| formula | space group | case | method | mean distance to the nearest neighbour [Å] | distance between the film's outermost nuclei [Å] | shortest distance between two atoms [Å] |
|---|---|---|---|---|---|---|
| (010) orthorhombic Co1 Ge2 Ni1 surface | Pmc2_1 | film thickness 17.8 Å | DFT (PBE) | 2.335 | 16.42 | 2.295 |
| AlSb | F-43m | (110) surface, 13.2 Å film | DFT (r2SCAN) | 2.663 | 11.46 | 2.644 |